First-principles data

Q: What does r2SCAN with independent particles and HSE06's gap, at 589 nm give for Ba11Zr5Sb6O33 (space group R3m)?
A: The birefringence at 589 nm (if below the direct band gap) is 0.046 and the refractive index at 589 nm (for photon energies below the direct gap) is 2.24.

Task: estimate the r2SCAN with independent particles and HSE06's gap, at 589 nm result for Li2Nb6O24TiTl12 (space group C2/m).
Answer: birefringence at 589 nm (if below the direct band gap) 0.080 and refractive index at 589 nm (for photon energies below the direct gap) 2.21

Task: estimate the r2SCAN with independent particles and G0W0's gap, at 589 nm result for rocksalt MgSe.
Answer: birefringence at 589 nm (if below the direct band gap) 0.000 and refractive index at 589 nm (for photon energies below the direct gap) 2.41

Task: estimate the r2SCAN with independent particles and HSE06's gap, at 589 nm result for Hg2MoO4 (space group C2/c).
Answer: birefringence at 589 nm (if below the direct band gap) 0.640 and refractive index at 589 nm (for photon energies below the direct gap) 2.40

Task: estimate the r2SCAN with independent particles and HSE06's gap, at 589 nm result for rocksalt BaO.
Answer: birefringence at 589 nm (if below the direct band gap) 0.000 and refractive index at 589 nm (for photon energies below the direct gap) 1.97

Task: estimate the r2SCAN+rVV10 with independent particles and HSE06's gap, at 589 nm result for orthorhombic InS.
Answer: birefringence at 589 nm (if below the direct band gap) 0.610 and refractive index at 589 nm (for photon energies below the direct gap) 3.23

Q: What does r2SCAN with independent particles and HSE06's gap, at 589 nm give for Al4Au3LiMg4O12 (space group C2/m)?
A: The birefringence at 589 nm (if below the direct band gap) is 0.484 and the refractive index at 589 nm (for photon energies below the direct gap) is 2.39.

Task: estimate the r2SCAN with independent particles and HSE06's gap, at 589 nm result for BiLaO10Tc2 (space group P1).
Answer: birefringence at 589 nm (if below the direct band gap) 0.051 and refractive index at 589 nm (for photon energies below the direct gap) 2.31

Task: estimate the r2SCAN with independent particles and G0W0's gap, at 589 nm result for LiCa3Mg5P5S (space group P3m1).
Answer: birefringence at 589 nm (if below the direct band gap) 0.036 and refractive index at 589 nm (for photon energies below the direct gap) 2.57